| compound | symmetry | system | method | remark | result |
|---|---|---|---|---|---|
| W$_2$TiGeSi$_5$ | I4mm | - | PBE | - | ΔE$_f$ -0.32 eV/atom |
| YScAl2O6 | P-3m1 | +2.4% biaxial strain in the (10-10) plane | GW (G0W0@PBE) | - | calculated energy gap 5.65 eV |
| Al3N2P | P3m1 | on the lattice of Ga3N2P | PBEsol | - | average nearest-neighbor distance 1.993 Å; average Al-site bond length (first coordination sphere) 2.004 Å |
| AgInOSe | I2$_1$2$_1$2$_1$ | - | PBE | doubtful | near-Fermi-level density of states (DOS, window half-width ≈ 0.2 eV) 0.047 states/eV per atom |
| CsCl-type SiRu | Pm-3m | - | LDA (VWN) | - | near-Fermi-level density of states (DOS, window half-width ≈ 0.2 eV) 0.113 states/eV per atom |
| digallium tritelluride (Ga$_2$Te$_3$) | R-3m | - | vdW-DF-C09 | - | near-Fermi-level density of states (DOS, window half-width ≈ 0.2 eV) 0.335 states/eV per atom |
| LiO$_8$ | C2/m | (001) biaxial strain, ε = -1% | rev-vdW-DF2 | - | near-Fermi-level density of states (DOS, window half-width ≈ 0.2 eV) 0.333 states/eV per atom; E$_{strained}$ − E$_{unstrained}$ 0.619 meV per atom; mean in-plane stress σ$_∥$ (positive = tensile) -1.004 GPa |
| ordered In$_{0.4}$Al$_{0.4}$Ga$_{0.2}$P | C2 | - | HSE06@PBE | - | calculated energy gap 2.35 eV |